First-principles data

At the ωB97X-D3(BJ) level, the vapor-phase ligand metathesis of WH2(O)Cl2 with BH3 giving WH3(O)Cl and BH2Cl shows a reacting W-Cl bond length in reactant 1 of 2.27 Å, a Mayer bond order of the reacting W-Cl bond in the first reactant of 1.09, a Hirshfeld charge q_W in reactant 1 of 0.60 e, a separation between the B and H atoms of the second reactant's reacting bond of 1.20 Å, a B–H Mayer bond order in the second reactant (reacting bond) of 0.98 and a net atomic charge of B in the second reactant from Hirshfeld analysis of 0.18 e.
According to ωB97X-D3(BJ), the reactant-side complex (gas-phase ligand exchange, WH3Cl2 + BH3 → WH4Cl + BH2Cl) (doublet) (remark: a structure keeps a stray imaginary mode) has a W-Cl internuclear distance for the bond broken in going from reactants to products of 2.26 Å, a W–Cl Mayer BO (bond cleaved in the reaction) of 1.17, a B-H internuclear distance for the bond broken in going from reactants to products of 1.29 Å, a B–H Mayer BO (bond cleaved in the reaction) of 0.58, a W–H distance (bond formed in the reaction) of 1.91 Å and a Mayer bond order of the W–H bond formed in the reaction of 0.37.
According to ωB97X-D3(BJ), the gas-phase TS for protolytic formation of WO(OH)4 from WO(OH)3Cl and H2O with release of HCl (singlet path) has a W-Cl distance (breaking bond) of 3.07 Å, a Mayer bond order for the W-Cl bond being cleaved of 0.26, a H-O distance (breaking bond) of 1.42 Å, a Mayer bond order for the H-O bond being cleaved of 0.24, a length of the developing tungsten–oxygen bond of 2.05 Å and a Mayer bond order of the developing tungsten–oxygen bond of 0.73.
At the ωB97X-D3(BJ) level, the vapor-phase ligand metathesis of WHCl4 with SiH4 giving WH2Cl3 and SiH3Cl shows a reacting W-Cl bond length in reactant 1 of 2.25 Å, a Mayer bond order of the reacting W-Cl bond in the first reactant of 1.18, a Hirshfeld charge q_W in reactant 1 of 0.49 e, a separation between the Si and H atoms of the second reactant's reacting bond of 1.48 Å, a Si–H Mayer bond order in the second reactant (reacting bond) of 0.96 and a net atomic charge of Si in the second reactant from Hirshfeld analysis of 0.29 e.
According to ωB97X-D3(BJ), the gas-phase ligand exchange WO2(CH3)Cl + Al(CH3)3 → WO2(CH3)2 + Al(CH3)2Cl has a reacting W-Cl bond length in reactant 1 of 2.27 Å, a Mayer bond order of the reacting W-Cl bond in the first reactant of 1.07, a Hirshfeld charge q_W in reactant 1 of 0.79 e, a separation between the Al and C atoms of the second reactant's reacting bond of 1.96 Å, an Al–C Mayer bond order in the second reactant (reacting bond) of 1.05 and a net atomic charge of Al in the second reactant from Hirshfeld analysis of 0.59 e.